{"formula": "non-crystalline In-Ga oxide of metal composition In:Ga = 2:1", "case": "O atom (neighbours Ga at 1.84 Å (which has 5 O), In at 2.10 Å (5 O), In at 2.52 Å (7 O), In at 2.57 Å (6 O)), defect-free, quenched sample 4, 1 eV broadening, energy scale calibrated to ZnO's measured peak", "xc": "r2SCAN with a full core hole", "remark": "not checked against measurements; a learned potential made the glass", "maximum cross-section σ_max of the 1st of 3 O K-edge absorption peaks [Mb]": 1.08, "absolute height of the 2nd of 3 peaks in the oxygen K-edge absorption spectrum [Mb]": 0.89, "photoabsorption cross-section σ at the 3rd of 3 O K-edge peaks [Mb]": 0.53}